{"compound": "wurtzite AlN", "space_group": "P63mc", "system": "interstitial Cr, charge +3, 3 unpaired electrons", "method": "r²SCAN", "on-site spring constant k_min of chromium in the most compliant direction [eV/Å²]": 20.4, "Cr self-force constant in the principal direction of intermediate stiffness [eV/Å²]": 25.0, "Cr self-force constant along the stiffest principal axis [eV/Å²]": 27.2}